DFT results

| formula | case | functional | remark | result |
|---|---|---|---|---|
| low-density a-InGaZnO$_{4}$ (ρ = 5.53 g/cm³) | Ga atom (bonded to 5 O; 3.67 Å from the defect) at an O vacancy holding one H (charge -1; as H on metal; the missing O was bonded to 1 Ga and 3 Zn; nearest metals Zn at 2.0 Å, Ga at 2.2 Å, Zn at 2.5 Å, Zn at 2.5 Å and Zn at 2.7 Å) | DFT (r2SCAN) | such values missed their lab check; a learned potential made the glass; it may ionize in a larger cell; metals trap two of the electrons, and in HSE06 such forms are almost never as stable as charge +1 | quadrupole interaction constant C_Q of the ⁷¹Ga nucleus -8.6 MHz; electric field gradient asymmetry parameter 0.20 |
| amorphous Ga2O3 | Ga atom (bonded to 4 O; 3.58 Å from the defect) at an O vacancy holding one H (charge +1; as H on metal; the missing O was bonded to 4 Ga; nearest metals Ga at 1.8 Å, Ga at 2.1 Å, Ga at 2.2 Å, Ga at 2.3 Å and Ga at 3.4 Å) | HSE06 on r2SCAN geometries | such values missed their lab check; a learned potential made the glass | quadrupole interaction constant C_Q of the ⁷¹Ga nucleus -20.3 MHz |